Simulation summary

MgCu2SiS4 (Pmn21), Cr substituting for Si, 1 in 4
functional: r²SCAN0
calculated energy gap between occupied and unoccupied states: 1.951 eV
total spin moment per cell: 2 Bohr magnetons
largest on-site spin moment: 2.681 Bohr magnetons

Sr2MnFeO6 (P4/mmm), neutral O vacancy (next to 1 Fe and 1 Mn), 40-atom cell
functional: PBEsol
N(E) within ~0.4 eV of E$_{F}$: 0.277 states/eV per atom
near-E$_{F}$ spin polarization: -1.75 %
total spin moment per cell: 26.92 Bohr magnetons
largest on-site spin moment: 2.879 Bohr magnetons

rhombohedral intermetallic MgZr$_{3}$ (#166)
functional: EAM (force field)
elastic tensor component C$_{44}$: 24.35 GPa
Hill-averaged Poisson ratio: 0.350
v$_{L}$ (polycrystal): 4.780 km s⁻¹
transverse acoustic velocity v$_{T}$ in polycrystalline form: 2.296 km s⁻¹
Debye temperature from elastic wave velocities: 271.4 K

orthorhombic magnesium sesquicarbide (#58)
functional: MS-PBEl
ΔE$_{f}$: 0.12 eV per atom
measured: formation enthalpy 0.165 eV/atom (298 K)

cubic hafnium cobalt germanide Hf$_{4}$Co$_{7}$Ge$_{6}$ (#229)
functional: HLE17
N(E) within ~0.4 eV of E$_{F}$: 0.604 states/eV per atom

Mn2AlSi (P4/mmm)
functional: r2SCAN
total magnetic moment per atom: 0.68 μB/atom

PtSnS (Pca21), neutral Pt vacancy, 24-atom cell, from the pure elements
functional: LDA
remark: doubtful: it includes the strain energy of another functional's geometry
formation energy: 2.99 eV

Mg2NF (I41/amd), (001) surface, 7.5 Å film
functional: HSE06
γ$_{surf}$: 0.91 J/m2

monoclinic intermetallic Pd$_{4}$Au$_{2}$Cu$_{5}$ (#12), (100) surface, 12.8 Å film
functional: r2SCAN
remark: doubtful
N(E) within ~0.2 eV of E$_{F}$: 0.356 states/eV per atom

triclinic intermetallic SrMg$_{2}$Bi$_{2}$ (#2)
functional: TM
calculated energy gap between occupied and unoccupied states: 0.131 eV

A15 PtMo$_{3}$, lithium substituting for platinum, 1 in 8
functional: r2SCAN
substitution energy: 1.65 eV

rhombohedral potassium gold phosphide K$_{5}$AuP$_{2}$ (#166)
functional: PBEsol
ΔE$_{f}$: -0.36 eV per atom

CsRbNaAs (P63mc)
functional: PBEsol
remark: doubtful: the gap is so narrow that the bands may be inverted
directionally averaged hole effective mass (harmonic mean): 2.825 m₀

orthorhombic cobalt(II) chromate (#63), (110) surface, 4.5 Å film
functional: HSE06
electron affinity χ: 5.43 eV

triclinic CuC$_{3}$NH$_{4}$I (#2), freestanding sheet, 1 layer
functional: LDA
remark: doubtful: it includes the strain energy of another functional's geometry
ΔE$_{f}$: -0.19 eV per atom

trigonal V$_{2}$FeBaAg$_{2}$O$_{8}$ (#164)
functional: r2SCAN
volume: 13.6 Å^3/atom

monoclinic lanthanum nickel silicide La$_{2}$Ni$_{3}$Si$_{2}$ (#12)
functional: r²SCAN+rVV10
ΔE$_{f}$: -0.61 eV per atom

orthorhombic niobium iridium palladium silicide Nb$_{2}$IrPdSi$_{2}$ (#26), arsenic substituting for silicon (site 1 of 2), 1 in 8
functional: r2SCAN
N(E) within ~0.4 eV of E$_{F}$: 0.498 states/eV per atom

triclinic barium strontium aluminum oxide BaSrAl$_{4}$O$_{8}$ (#1)
functional: PBEsol
remark: doubtful: the cell and its end members may not have kept one structure
energy relative to the composition-weighted average of SrAl$_{2}$O$_{4}$ and BaAl$_{2}$O$_{4}$ in their C2 forms: 3.682 meV atom⁻¹

monoclinic scandium bismuth sulfide ScBi$_{3}$S$_{6}$ (#11)
functional: r2SCAN
electron effective mass m*: 0.45 m₀

wurtzite gallium(III) nitride (#186), molybdenum substituting for gallium, 1 in 18
functional: r2SCAN
remark: doubtful: the moment doesn't fit the electron count, so bands are partly filled on this k-mesh
total spin moment per cell: 1.518 Bohr magnetons
largest on-site spin moment: 0.908 Bohr magnetons

Mn2SbVO6 (P21/c)
functional: HSE06
remark: not the ground state
ΔE$_{f}$: -1.97 eV per atom

tetragonal intermetallic La$_{4}$PdAg$_{3}$ (#123), (110) surface, 5.3 Å film
functional: AM05
WF: 1.86 eV

trigonal titanium arsenide Ti$_{2}$As (#157), tantalum substituting for titanium (11-fold site), 1 in 18
functional: PBEsol
N(E) within ~0.4 eV of E$_{F}$: 0.892 states/eV per atom

orthorhombic Al$_{4}$P$_{3}$As (#38), neutral native phosphorus interstitial, 32-atom cell, from the pure elements
functional: r2SCAN
formation energy: 3.71 eV

NbIr7 (Fm-3m), neutral Ir vacancy (next to 12 Ir), 32-atom cell
functional: r2SCAN
average outward breathing displacement of the defect's nearest neighbours: 0.017 Å
greatest distance moved by any host atom: 0.017 Å

monoclinic zirconium titanium nitride Zr$_{5}$Ti$_{3}$N$_{8}$ (#10)
functional: r2SCAN
length of lattice vector a: 5.473 Å
b-axis length: 3.159 Å
cell length c: 10.45 Å

orthorhombic Al$_{2}$Ga$_{6}$PNAs$_{6}$ (#38)
functional: PET-OMat-S (machine-learned potential)
v$_{L}$ (polycrystal): 5.187 km s⁻¹
transverse acoustic velocity v$_{T}$ in polycrystalline form: 3.009 km s⁻¹
Debye temperature from elastic wave velocities: 358.5 K

hexagonal intermetallic Mg$_{2}$Ga (#194), (0001) surface, 14.4 Å film
functional: r2SCAN
γ$_{surf}$: 0.63 J/m2

Al7P6As (R3m), neutral P vacancy (site 5 of 6), 56-atom cell
functional: TASK
remark: doubtful
calculated widest band gap in the vicinity of the Fermi level: 0.545 eV

stannite Cu2HgSiTe4 (I-42m), Ru substituting for Si, 1 in 5
functional: HSE06
length of lattice vector a: 6.156 Å
cell length c: 11.87 Å
average distance from the dopant site to its 4 nearest neighbors: 2.524 Å
ΔV$_{atom}$/V$_{atom}$: -0.303 %

orthorhombic intermetallic FeNi$_{5}$ (#65), (010) surface, 5.2 Å film
functional: HSE06
remark: doubtful
N(E) within ~0.2 eV of E$_{F}$: 0.279 states/eV per atom
near-E$_{F}$ spin polarization: -25.38 %